DFT results

formula, system, theory, remark, Al-N distance in the transition state (breaking bond) [Å], magnitude of the transition state's imaginary frequency (rigid slab) [cm-1], net Bader charge on the adsorbate in the transition state [e], zero-point correction to the forward barrier [eV]
reaction Al(N(CH3)2)3* → Al(N(CH3)2)2* + N(CH3)2* on Al/Ni-terminated NiAl(110) precovered with 3.0 CH2CHCH2 per nm², supercell area of 1.64 nm², rev-vdW-DF2, "the layer rearranges into a higher form than its reference, and a lower one may exist", 3.58, 43, -0.33, -0.05